Simulation summary

Crystal & Case & Theory & Remark & Result \\
\hline
α-cristobalite SiO2(101) with 4.9 single Si-OH groups per nm² & reaction O-MoCl4* + BH3 → O-MoHCl3* + BH2Cl (ligand swap with a co-reactant; following O-H* + MoCl5 → O-MoCl4* + HCl; the grafted Mo is bonded to one O of the surface), 1.63 nm² cell & rev-vdW-DF2//r²SCAN+rVV10 & not checked against measurements & ΔE‡ (from the adsorbed state) 0.71 eV; apparent activation energy (TS relative to the separated reactants) -0.23 eV; ΔE‡_rev (adsorbed products) 0.43 eV; effective energy barrier including the desorption step (largest climb from any state to any later state) 0.94 eV \\
Si(111) terminated with one H per outermost Si atom & etch step (*Si)Ge(OH)3 + H2O(g) → *SiH + Ge(OH)4(g) (H2O breaking the last Ge-Si back bond), 1.15 nm² cell & RPBE//r²SCAN+rVV10 & r2SCAN+rVV10 missed its lab check on barriers & barrier height measured from the adsorbed state 1.90 eV; energy of the transition state relative to the isolated reactants 1.70 eV; barrier for the reverse step, starting from the adsorbed products 1.65 eV \\